hydroxylated m-ZrO2(-111) surface (4.5 bridging OH/nm²), reaction O-H* + MoCl5 → O-MoCl4* + HCl, 1.33 nm² cell by rev-vdW-DF2//r²SCAN+rVV10 (remark: not checked against measurements) -> reaction energy from the separated reactants to the adsorbed products -2.85 eV, reaction energy to the fully separated products, referenced to the separated reactants -2.30 eV, gaseous product desorption energy 0.55 eV
aluminium nitride (AlN) (P63mc), wurtzite structure, under a constant hydrostatic pressure of 4 GPa, in tension along [0001], other stresses relaxed, stress and strain counted from the hydrostatic state by GGA-PBEsol -> true tensile stress at 15% strain 44.6 GPa, true tensile stress at 17.5% strain 46.2 GPa, true tensile stress at 20% strain 44.7 GPa
gaseous WF5(NCO)⁻, doublet, anion of: pentafluoro(isocyanato)tungsten by ωB97X-D3(BJ) -> highest Hirshfeld-partitioned spin population at a single F center 0.06, Hirshfeld spin population on the isocyanato ligand 0.08
B-niobia (C2/c), P(Nb) by HSE (remark: the host's gap is unsure) -> (0/+2) transition level above the valence band 1.63 eV, (0/+2) transition level below the conduction band 2.54 eV